{"formula": "AlMe2Cl adsorbed on bare 4H-SiC(11-20)", "case": "coverage 0.93 per nm², intact", "xc": "HSE06-D3//r²SCAN+rVV10", "remark": "the same calculation in r2SCAN+rVV10 missed its lab check; counts from the monomer, though the vapour can be largely dimers", "ΔE_ads (negative means binding) [eV]": -3.75}